Formula	Space group	Functional	Optimally tuned short-range exact-exchange fraction [%]	Wannier function spread (tuning orbital) [Å²]
Al4Sb2Te2Se	Cc	an optimally tuned hybrid (PBE-based)	29.6	3.87
InTeI	Pmn21	an optimally tuned hybrid (PBE-based)	43.3	2.46
GeSi11As	Cm	an optimally tuned hybrid (PBE-based)	5.8	5.62
GeSe2 (germanium(IV) selenide)	Fdd2	an optimally tuned hybrid (PBE-based)	32.4	2.16
Zn5S3F4	C2221	an optimally tuned hybrid (PBE-based)	37.6	1.94
Sr3PbO4	Fmm2	an optimally tuned hybrid (PBE-based)	22.7	2.38
chalcopyrite CuInS2	I-42d	an optimally tuned hybrid (PBE-based)	24.7	3.83
Ba2LaAg5Se6	C2/m	an optimally tuned hybrid (PBE-based)	35.2	2.69
Al3AsP2	Cmc21	an optimally tuned hybrid (PBE-based)	29.5	2.78
Li3Ag2AuGa4Al2O12	C2/m	an optimally tuned hybrid (PBE-based)	32.6	0.93
ZnMo2O7	P21/c	an optimally tuned hybrid (PBE-based)	22.5	1.03
Zn2OSe	I-42d	an optimally tuned hybrid (PBE-based)	34.3	2.26